At the r²SCAN level, W diffusion in fcc Ir (bulk) (remark: this method missed its lab check) shows a vacancy-mediated migration barrier of substitutional W on Ir sites, as an W–vacancy pair of 3.29 eV.